DFT results

| Crystal | Space group | Functional | Density of states within about 0.2 eV of the Fermi level [states/eV per atom] | Mean Fermi velocity [10⁵ m/s] |
|---|---|---|---|---|
| trigonal NbPCl | P3m1, No. 156 | TPSS | 0.737 | 3.283 |